Calculated properties

* orthorhombic MgZnSnO4 [Imma]: Boltzmann equation in the hybrid HSE06 κC/(κP + κC) at 300 K (phonon BTE, HSE06) 1.80 %, lattice thermal conductivity anisotropy κ_max/κ_min at 300 K (HSE06) 1.39, κL along the lowest-κL direction (HSE06, 300 K) 16.54 W/(m K), mean relative phonon linewidth at 300 K (HSE06) 1.2 %, average lattice thermal conductivity at 300 K from the Boltzmann transport equation (HSE06) 18.98 W/(m K)
* beta-Si3N4 [P63/m]: Boltzmann equation in the hybrid HSE06 κC/(κP + κC) at 300 K (phonon BTE, HSE06) 0.10 %, HSE06 Boltzmann-transport lattice thermal conductivity anisotropy (highest/lowest direction) at 300 K 2.36, κL along the lowest-κL direction (HSE06, 300 K) 138.0 W/(m K), average phonon linewidth as a percentage of frequency at 300 K from a BTE calculation at the HSE06 level 0.17 %, average lattice thermal conductivity at 300 K from the Boltzmann transport equation (HSE06) 200.22 W/(m K); vs experiment: thermal conductivity = 20 W/(m K) (ceramic, 300 to 1260 K, hot-pressed, mean over range)
* Hg3BeS4 [I-42m]: Boltzmann equation in the hybrid HSE06 κC/(κP + κC) at 300 K (phonon BTE, HSE06) 14.65 %, HSE06 Boltzmann-transport lattice thermal conductivity anisotropy (highest/lowest direction) at 300 K 1.16, κL along the lowest-κ direction at 300 K (HSE06, BTE) 1.08 W/(m K), average phonon linewidth as a percentage of frequency at 300 K from a BTE calculation at the HSE06 level 5.30 %, HSE06 lattice thermal conductivity κ_lat at 300 K, averaged over x, y and z 1.2 W/(m K)
* tetragonal CaCu2O4 [I4_1/a]: Boltzmann equation in the hybrid HSE06 κC/(κP + κC) at 300 K (phonon BTE, HSE06) 2.40 %, HSE06 Boltzmann-transport lattice thermal conductivity anisotropy (highest/lowest direction) at 300 K 1.46, κL along the lowest-κ direction at 300 K (HSE06, BTE) 12.82 W/(m K), average phonon linewidth as a percentage of frequency at 300 K from a BTE calculation at the HSE06 level 1.03 %, HSE06 lattice thermal conductivity κ_lat at 300 K, averaged over x, y and z 14.8 W/(m K)
* α-MnMoO4-type CrVO4 [C2/m]: Boltzmann equation in the hybrid HSE06 κC/(κP + κC) at 300 K (phonon BTE, HSE06) 4.51 %, average phonon linewidth as a percentage of frequency at 300 K from a BTE calculation at the HSE06 level 1.22 %
* AgZnGaSe3 [Cm]: Boltzmann equation in the hybrid HSE06 κC/(κP + κC) at 300 K (phonon BTE, HSE06) 3.25 %, HSE06 Boltzmann-transport lattice thermal conductivity anisotropy (highest/lowest direction) at 300 K 1.27, κL along the lowest-κ direction at 300 K (HSE06, BTE) 2.56 W/(m K), average phonon linewidth as a percentage of frequency at 300 K from a BTE calculation at the HSE06 level 2.72 %, average lattice thermal conductivity at 300 K from the Boltzmann transport equation (HSE06) 2.84 W/(m K), HSE06 mean lattice thermal conductivity κ_lat at 300 K including boundary scattering in 20 nm grains 0.939 W/(m K)
* rhombohedral MgCN2 [R-3m]: Boltzmann equation in the hybrid HSE06 κC/(κP + κC) at 300 K (phonon BTE, HSE06) 1.19 %, HSE06 Boltzmann-transport lattice thermal conductivity anisotropy (highest/lowest direction) at 300 K 1.31, κL along the lowest-κL direction (HSE06, 300 K) 19.8 W/(m K), average phonon linewidth as a percentage of frequency at 300 K from a BTE calculation at the HSE06 level 1.18 %, average lattice thermal conductivity at 300 K from the Boltzmann transport equation (HSE06) 21.82 W/(m K)
* orthorhombic Al4GeO7 [Pmn2_1]: Boltzmann equation in the hybrid HSE06 κC/(κP + κC) at 300 K (phonon BTE, HSE06) 5.24 %, HSE06 Boltzmann-transport lattice thermal conductivity anisotropy (highest/lowest direction) at 300 K 1.45, κL along the lowest-κL direction (HSE06, 300 K) 6.32 W/(m K), average phonon linewidth as a percentage of frequency at 300 K from a BTE calculation at the HSE06 level 1.11 %, average lattice thermal conductivity at 300 K from the Boltzmann transport equation (HSE06) 7.88 W/(m K)
* spinel ZnGa2O4 [Fd-3m]: Boltzmann equation in the hybrid HSE06 κC/(κP + κC) at 300 K (phonon BTE, HSE06) 3.16 %, HSE06 Boltzmann-transport lattice thermal conductivity anisotropy (highest/lowest direction) at 300 K 1.00, κL along the lowest-κ direction at 300 K (HSE06, BTE) 23.29 W/(m K), average phonon linewidth as a percentage of frequency at 300 K from a BTE calculation at the HSE06 level 1.59 %, average lattice thermal conductivity at 300 K from the Boltzmann transport equation (HSE06) 23.29 W/(m K), HSE06 mean lattice thermal conductivity κ_lat at 300 K including boundary scattering in 20 nm grains 5.06 W/(m K); vs experiment: thermal conductivity = 22.13 W/(m K) (spinel, single crystal, 298 K)
* Ba4ZrO6 [R-3c]: Boltzmann equation in the hybrid HSE06 κC/(κP + κC) at 300 K (phonon BTE, HSE06) 23.02 %, HSE06 Boltzmann-transport lattice thermal conductivity anisotropy (highest/lowest direction) at 300 K 1.60, κL along the lowest-κL direction (HSE06, 300 K) 1.49 W/(m K), average phonon linewidth as a percentage of frequency at 300 K from a BTE calculation at the HSE06 level 3.72 %, average lattice thermal conductivity at 300 K from the Boltzmann transport equation (HSE06) 1.79 W/(m K)
* monoclinic ThB4O8 [C2/c]: Boltzmann equation in the hybrid HSE06 κC/(κP + κC) at 300 K (phonon BTE, HSE06) 4.14 %, HSE06 Boltzmann-transport lattice thermal conductivity anisotropy (highest/lowest direction) at 300 K 1.22, κL along the lowest-κ direction at 300 K (HSE06, BTE) 10.11 W/(m K), average phonon linewidth as a percentage of frequency at 300 K from a BTE calculation at the HSE06 level 0.77 %, HSE06 lattice thermal conductivity κ_lat at 300 K, averaged over x, y and z 11.1 W/(m K)
* tetragonal GaZrSe [P4/nmm]: Boltzmann equation in the hybrid HSE06 κC/(κP + κC) at 300 K (phonon BTE, HSE06) 3.00 %, average phonon linewidth as a percentage of frequency at 300 K from a BTE calculation at the HSE06 level 1.10 %
* trigonal CoAs2O6 [P-31m]: Boltzmann equation in the hybrid HSE06 κC/(κP + κC) at 300 K (phonon BTE, HSE06) 1.00 %, mean relative phonon linewidth at 300 K (HSE06) 0.9 %
* trigonal ZnHfN2 [P3m1]: Boltzmann equation in the hybrid HSE06 κC/(κP + κC) at 300 K (phonon BTE, HSE06) 2.04 %, HSE06 Boltzmann-transport lattice thermal conductivity anisotropy (highest/lowest direction) at 300 K 1.16, κL along the lowest-κ direction at 300 K (HSE06, BTE) 9.11 W/(m K), average phonon linewidth as a percentage of frequency at 300 K from a BTE calculation at the HSE06 level 2.91 %, HSE06 lattice thermal conductivity κ_lat at 300 K, averaged over x, y and z 10.1 W/(m K)
* tetragonal EuGd2S4 [I-42d]: Boltzmann equation in the hybrid HSE06 κC/(κP + κC) at 300 K (phonon BTE, HSE06) 14.46 %, average phonon linewidth as a percentage of frequency at 300 K from a BTE calculation at the HSE06 level 2.91 %
* Zn4Se3S [R3m]: Boltzmann equation in the hybrid HSE06 κC/(κP + κC) at 300 K (phonon BTE, HSE06) 2.00 %, HSE06 Boltzmann-transport lattice thermal conductivity anisotropy (highest/lowest direction) at 300 K 1.14, κL along the lowest-κ direction at 300 K (HSE06, BTE) 13.64 W/(m K), average phonon linewidth as a percentage of frequency at 300 K from a BTE calculation at the HSE06 level 1.40 %, HSE06 lattice thermal conductivity κ_lat at 300 K, averaged over x, y and z 14.87 W/(m K)